Computed values

* Ru2Ga intermetallic [P2_1/m, #11]: PET-OMat-S (machine-learned potential) volume per atom 14 Å3/atom
* Sc5HfZn6 intermetallic, film, in (010) orientation,, ~14 Å slab cut parallel to the {110} planes of the cubic parent structure: DFT (PBEsol) DOS within ~0.2 eV of EF 1.098 states/eV per atom
* ordered Mn2Ga0.5Al0.5(1 0 0) surface [Cmmm, #65], 7.8 Å thick film: hybrid DFT (HSE06) calculated VBM–CBM gap 0.0 eV
* HfZrSnSe6 (hafnium zirconium tin selenide), Ta_{Zr} in a sheet, substituted fraction x = 1/4: DFT (r2SCAN) calculated largest eigenvalue gap in the neighborhood of the Fermi level 0.440 eV, calculated energy of the lowest unoccupied state relative to the highest occupied state 0.000 eV